Computed values

CrAlSe₃ [Pnma, no. 62]
functional: HSE06
theoretical E_gap: 1.93 eV

TiHfN₂ [R-3m, no. 166]
functional: HSE06
theoretical E_gap: 0.00 eV

ScCoAgCl₆ [P-31c, no. 163]
functional: HSE06
theoretical E_gap: 3.80 eV

BiPt₂BaAs [P2₁/m, no. 11]
functional: HSE06
theoretical E_gap: 0.00 eV

USrNa₂S₄ [I-4m2, no. 119]
functional: r2SCAN
theoretical E_gap: 0.42 eV

AmLiRb₂Cl₆ [Fm-3m, no. 225]
functional: HSE06
theoretical E_gap: 2.98 eV

Bi₂Pd₂ZrMg [I-42d, no. 122]
functional: HSE06
theoretical E_gap: 0.00 eV

MgPSeS₂ [C2/m, no. 12]
functional: HSE06
theoretical E_gap: 3.45 eV

VTi₂Sr₃O₉ [C2/m, no. 12]
functional: HSE06
theoretical E_gap: 2.14 eV

Pt₂ZnNa₂O₆ [C2/m, no. 12]
functional: HSE06
theoretical E_gap: 3.66 eV

MnAg₂KCl₈ [P-1, no. 2]
functional: HSE06
theoretical E_gap: 1.23 eV

ScLu₁₅O₂₄ [C2, no. 5]
functional: r2SCAN
theoretical E_gap: 4.16 eV